DFT results

Compound & System & Functional & Remark & Change in adsorption energy from the clean surface (positive if weaker) [eV] \\
\hline
adsorbed CHOH on the rhodium (111) surface already bearing 1.9 methylcyclopentadienyl groups per square nanometer & 1.57 nm² cell & optB88-vdW//rev-vdW-DF2 & the same calculation in rev-vdW-DF2 missed its lab check on clean surfaces; the clean surface's cell may differ in width & -0.03 \\